Simulation summary

Task: estimate the rev-vdW-DF2//r2SCAN+rVV10 result for the reaction O-AsCl2* + H2O → O-AsCl(OH)* + HCl (co-reactant's ligand exchange; following O-H* + AsCl3 → O-AsCl2* + HCl; the grafted As is bonded to one O of the surface) on α-cristobalite SiO2(101) surface with 4.9 single silanol groups/nm² (1.63 nm² cell) (remark: r2SCAN+rVV10 missed its lab check on barriers; a higher saddle may lie on the way).
Answer: forward barrier from the adsorbed state 0.97 eV, ΔE‡ relative to separated reactants 0.22 eV, transition-state energy relative to the adsorbed products 0.28 eV and maximum rise in energy from any state to a later one on the full reaction and desorption profile 1.03 eV